NbI2Cl3 (#31); r2SCAN; electronic permittivity by r2SCAN 4.13
Nd2Mg3O2Br8 (P-3m1); r2SCAN (remark: 4f moments left out); magnetic moment 0.00 μB/atom
Be7P2Se4 (P63/mmc); HSE06; theoretical band gap 2.15 eV
barium triselenide (#113); r2SCAN+rVV10 (remark: without LO-TO splitting); highest zone-center phonon 253 cm-1
LiAgBi (#194); r2SCAN; theoretical band gap 0.00 eV
antiperovskite manganese copper nitride; r2SCAN; density 6.60 g/cm³; cohesive energy 4.00 eV/atom; states at Fermi level 0.29 per eV per atom
KLiSiAs2 (#119); HSE06; theoretical least direct gap 1.01 eV
Hf6RuSb2 (#189); anisotropic Eliashberg theory in r2SCAN; superconducting temperature by anisotropic Eliashberg theory in r2SCAN 3.1 K